Calculated properties

compound & symmetry & system & theory & remark & result \\
\hline
h-BN & P6_3/mmc & (Mg_B + V_B) complex, at the measured lattice, charge -2, atom: Mg with 4 N at 1.89 to 2.47 Å, part of the defect & PBEsol ΔSCF on r2SCAN geometries & such values missed their lab check, which had only other elements; the frozen core may make Mg's shifts 10 to 20% too large & Mg 2p XPS chemical shift vs. Mg on the B site (q = -1) 0.02 eV \\
AlN & - & (Ga_Al + Mg_Al) complex, charge -1, atom: Mg with 4 N at 2.01 to 2.05 Å, part of the defect & HSE06 ΔSCF on r2SCAN geometries & such values missed their lab check, which had only other elements; the frozen core may make Mg's shifts 10 to 20% too large & Mg 2p XPS chemical shift vs. Mg on the Al site (q = -1) -0.01 eV \\
MgO & Fm-3m & Sc on Mg's site, charge +1, atom: Mg with 6 O at 2.07 to 2.14 Å, 3.0 Å from the defect & PBEsol ΔSCF on r2SCAN geometries & such values missed their lab check, which had only other elements; the frozen core may make Mg's shifts 10 to 20% too large & Mg 2p XPS chemical shift relative to the defect-free host 0.44 eV \\